compound & functional & BTE-calculated κ$_{latt}$ in the direction of easiest heat flow at 300 K (DFT-HSE06) [W/m-K] \\
\hline
geikielite (magnesium metatitanate) & HSE06 hybrid DFT & 11.46 \\